Calculated properties

When a single titanium adatom on iridium (111) subjected to 3% in-plane biaxial compression is calculated with r²SCAN+rVV10, the distance to the nearest Ir atom (at the easiest hop's saddle) is 2.29 Å, the height above the clean surface's outermost atom (at the easiest hop's saddle) is 1.90 Å, the Bader charge (at the easiest hop's saddle) is 1.33 e and the magnitude of its Hirshfeld spin moment (at the easiest hop's saddle) is 0.00 μB.